Q: What does HSE06 on r²SCAN geometries give for an H atom (neighbours Ga at 1.54 Å (which has 3 O); nearest O at 2.57 and 2.80 Å) at an O vacancy holding one H (charge +1; as H on metal; the missing O was bonded to 1 In and 2 Ga; nearest metals Ga at 1.7 Å, In at 2.7 Å, Ga at 2.9 Å, Ga at 3.0 Å and Zn at 3.1 Å) in amorphous InGaZnO_x (In/Ga/Zn molar ratio 1/2/1) (remark: such values missed their lab check, which had only other elements; a learned potential made the glass)?
A: The nuclear quadrupole coupling constant C_Q of ²H is 0.083 MHz and the η (EFG) is 0.03.

Q: What does HSE06 on r²SCAN geometries give for an H atom (neighbours Ga at 1.53 Å (which has 3 O); nearest O at 2.65 and 2.73 Å) at an O vacancy holding one H (charge -1; as H on metal; the missing O was bonded to 3 Ga; nearest metals Ga at 1.9 Å, Ga at 1.9 Å, Ga at 2.0 Å, Ga at 2.6 Å and Ga at 3.2 Å) in non-crystalline Ga$_2$O$_3$ (remark: such values missed their lab check, which had only other elements; a learned potential made the glass; metals trap two of the electrons)?
A: The nuclear quadrupole coupling constant C_Q of ²H is 0.091 MHz and the η (EFG) is 0.05.

Task: estimate the HSE06 on r²SCAN geometries result for an H atom (of a hydroxyl; nearest O at 0.982 and 1.91 Å; its O has Ga at 1.95 Å (which has 5 O), In at 2.18 Å (6 O), In at 2.51 Å (5 O)) at interstitial H (charge -1; as a hydroxyl; nearest metals Ga at 2.5 Å, In at 2.6 Å, In at 2.7 Å, In at 3.0 Å and In at 3.2 Å) in amorphous InGaZnO_x (In/Ga/Zn molar ratio 2/3/1) (remark: such values missed their lab check, which had only other elements; a learned potential made the glass; it may ionize in a larger cell; metals trap two of the electrons, and in HSE06 such forms are almost never as stable as charge +1).
Answer: nuclear quadrupole coupling constant C_Q of ²H 0.245 MHz and η (EFG) 0.09

Task: estimate the DFT (r2SCAN) result for an H atom (of a hydroxyl; nearest O at 0.978 and 2.07 Å; its O has Ga at 1.95 Å (which has 4 O), In at 2.33 Å (6 O), In at 2.34 Å (6 O)) at an O vacancy holding two H (charge +2; as one H on metal and a hydroxyl; the missing O was bonded to 4 In; nearest metals In at 2.1 Å, In at 2.2 Å, In at 2.5 Å, In at 2.6 Å and Ga at 3.6 Å) in a-In-Ga-O (cation ratio In:Ga = 2:1) (remark: such values missed their lab check, which had only other elements; a learned potential made the glass).
Answer: nuclear quadrupole coupling constant C_Q of ²H 0.260 MHz and η (EFG) 0.06